r2SCAN predicts that Ba2HfTiRh2P4 (C222) (remark: without LO-TO splitting) has a highest zone-center phonon of 361 cm⁻¹.

PBEsol gives CsK3S2 (P-4m2) a bulk modulus of 19 GPa.

r2SCAN+D3(BJ) gives IrIn6 (P4/mmm) (-3% biaxial strain in the (001) plane, other dimensions held) a density of states within about 0.2 eV of the Fermi level of 0.437 states/eV per atom, an energy relative to the unstrained cell of 21.25 meV/atom and a mean in-plane stress, positive in tension of -5.248 GPa.

HSE06 predicts that Mg3ZnO4 (Pmmm) (-1% uniaxial strain along [010]) has a calculated band gap of 4.86 eV.

PBEsol gives K3RbLi2Bi2 (Pm) a shear modulus (Hill average) of 7.61 GPa, a Young's modulus (Hill average) of 19.26 GPa, a highest zone-centre vibration of the computed cell of 416.4 cm⁻¹, an energy of mixing from Rb2LiBi and K2LiBi in the Cmcm structure of 2.130 meV/atom, a Poisson's ratio (Hill average) of 0.265 and a longitudinal speed of sound in a polycrystal of 2.596 km/s.

r2SCAN predicts that YPd2Ge2 (I4/mmm) (+1% uniaxial strain along [100]) has a volume of 18.3 Å³ per atom.

r2SCAN gives CsRb3Pd2H8 (P-4) a formation energy of -0.35 eV per atom.

PBEsol gives Sr2Ca4Te3Se3 (C2/m) a longitudinal speed of sound in a polycrystal of 4.232 km/s, a transverse speed of sound in a polycrystal of 2.481 km/s and an elastic Debye temperature of 264.2 K.